Simulation summary

compound & case & functional & remark & result \\
\hline
atomic I adsorbed on Ir(111) precovered with 2.9 PF3 per nm² & 1.03 nm² cell & rev-vdW-DF2 & - & net charge of the adsorbed species by Bader analysis 0.08 e; adsorption-induced work function change -0.34 eV; wavenumber of the stiffest harmonic adsorbate mode 126 cm-1 \\
HCO on Mo(110) with 6.2 preadsorbed I atoms per nm² & 1.12 nm² cell & rev-vdW-DF2 & - & net charge of the adsorbed species by Bader analysis -1.20 e; adsorption-induced work function change 0.01 eV; wavenumber of the stiffest harmonic adsorbate mode 2932 cm-1 \\
Si-precovered Ru(0001) slab (15.7 Si atoms/nm²) with adsorbed Ru(acac)3 & 1.59 nm² cell, acac: acetylacetonate & rev-vdW-DF2 & the search may have missed a lower arrangement of the layer & net charge of the adsorbed species by Bader analysis -0.41 e; adsorption-induced work function change -1.13 eV \\
atomic Cl adsorbed on Si-terminated CoSi2(111) precovered with 5.4 N per nm² & 1.12 nm² cell & rev-vdW-DF2 & the surface itself rearranges; the layer rearranges into a lower form than its reference; may include a further rebuilding of the surface; the layer is metastable & net charge of the adsorbed species by Bader analysis -0.72 e; adsorption-induced work function change 0.20 eV; wavenumber of the stiffest harmonic adsorbate mode 310 cm-1 \\
CHOH(ads) on Rh(100) & - & rev-vdW-DF2 & - & net charge of the adsorbed species by Bader analysis -0.07 e; ΔΦ_ads at an area of 1.16 nm² per adsorbate 0.00 eV; wavenumber of the stiffest harmonic adsorbate mode 3252 cm-1 \\